Calculated properties

- Mn₃HgS₄ in Pmm2, on the lattice of Cd3HgS4: HSE06 hybrid DFT mean distance to the nearest neighbour 2.539 Å, mean distance from the Mn site to its 4 nearest neighbours 2.532 Å
- Ag₃PSe₄ in Pmn2₁: DFT (PBEsol) volume 23 Å³ per atom
- Pb₂TcO₄ in I4/mmm: DFT-LDA volume 13 Å³ per atom
- LiCd₂GaSe₄ in I-42m: WC hole mass (harmonic mean over directions) 0.311 m_e
- MgMn₂PbO₆ in R3: HSE06 hybrid DFT calculated band gap 0.0 eV
- Ba₂MnGa₂O₆ in R-3m, at 5 GPa: PBEsol+SOC largest spin moment on one atom 2.793 μB, largest orbital moment on one atom, in size 0.018 μB
- β-zirconium in Im-3m: HSE06 hybrid DFT calculated band gap 0.0 eV; vs measured: band gap = 0 eV (β (bcc), metallic, no gap)
- RbFeSe₂ in C2/c: HSE06 hybrid DFT magnetic moment 0.0 μB per atom
- Ba₃Ag₃AuIn₂ in Cm, +0.5% biaxial strain in the (100) plane: DFT (PBEsol) density of states within about 0.2 eV of the Fermi level 0.663 states/eV per atom, energy relative to the unstrained cell 0.244 meV/atom, mean in-plane stress, positive in tension 0.333 GPa
- Hg5ZnSe5Te in P3: PET-OMat-S (machine-learned potential) bulk modulus 41 GPa
- BaAu in Pnma: DFT (PBEsol) density of states within about 0.2 eV of the Fermi level 0.632 states/eV per atom
- MnZn in P4/mmm, spins 120° spiral: DFT (PBEsol) density of states within about 0.4 eV of the Fermi level 0.944 states/eV per atom, largest spin moment on one atom 2.815 μB, energy relative to the parallel start 109.1 meV per Mn atom; vs measured: Mn0.50Zn0.50 (alloy, β1, CsCl type, Pm-3m): ordered moment = 3.4 μB (for Mn, canted, total Mn moment, neutron diffraction)